{"formula": "cubic ScMgIr2", "sg": "Fm-3m, No. 225", "xc": "r2SCAN", "N(E_F) including spin-orbit coupling [per eV per atom]": 0.41, "E_coh with spin-orbit coupling [eV per atom]": 5.36}
{"formula": "In4Ga3Sn2", "sg": "C2/c", "xc": "r2SCAN", "N(E_F) including spin-orbit coupling [per eV per atom]": 0.39}
{"formula": "orthorhombic SnBi3Sb4", "sg": "Amm2, No. 38", "xc": "r2SCAN+rVV10", "N(E_F) including spin-orbit coupling [per eV per atom]": 0.48}
{"formula": "Y4SbTe3", "sg": "Pm-3m", "xc": "r2SCAN+rVV10", "N(E_F) including spin-orbit coupling [per eV per atom]": 0.48}